First-principles data

Co2PdNi4 (space group R-3m, #166), -1.2% biaxial strain in the (0001) plane
functional: PBE
lattice constant a: 2.524 Å
lattice constant c: 43.66 Å
density: 9.497 g/cm³
mean distance to the nearest neighbour: 2.479 Å
shortest distance from Co to its first shell of neighbours: 2.463 Å
longest distance from Co to its first shell of neighbours: 2.680 Å

ordered Ge0.25Sn0.375Si0.375 (space group R3m, #160), at 1 GPa
functional: GFN1-xTB (tight binding)
volume: 26.1 Å³/atom

Sc3InGaN5 (space group Cm, #8)
functional: PBEsol
volume: 11.2 Å³/atom

InGaAlAs3 (space group P3m1, #156)
functional: GFN1-xTB (tight binding)
volume: 23.8 Å³/atom